Calculations on a surface Ru atom (bonded to 9 Ru, and to Br of the adsorbate; 1.2 Å below the adsorbate-free surface's top heavy atom; one of 2 alike) beside intact adsorbed HfBr4 on (0001) face of ruthenium with 25% of its hcp hollows filled by oxygen in a 2×2 superstructure (areal coverage of 0.99 per square nanometer) with RPBE ΔSCF on r2SCAN+rVV10 geometries (remark: its lab check passed, but had no case like this; partly dissociated, with a bond stretched by over 18%; a bond of the surface opens) yield a core-level Ru 3d5/2 binding energy (from the Fermi level, calibrated to one measured line) of 279.60 eV and a core-level Ru 3d5/2 binding-energy shift (relative to the substrate's own line) of -0.40 eV.